| formula | space group | system | theory | calculated energy band gap [eV] | experiment |
|---|---|---|---|---|---|
| zinc-blende SiGe | F-43m | - | HSE06@PBE | 1.08 | Si0.5Ge0.5 (alloy, amorphous): optical gap = 1.43 eV (film, hydrogenated a-Si,Ge:H, about 50 at.% Ge, magnetron sputtered, Tauc plot) |
| Sr$_2$ZrTiO$_6$ | Amm2, orthorhombic | on the lattice of Ba2ZrTiO6 | DFT (PBE) | 2.92 | - |
| In$_2$GaPAs$_2$ | P3m1, trigonal | +3% uniaxial strain along [0001], other dimensions held | DFT (PBE) | 0.00 | - |
| In$_3$PSb$_2$ | Imm2, orthorhombic | -0.75% uniaxial strain along [100] | PW91 | 0.00 | - |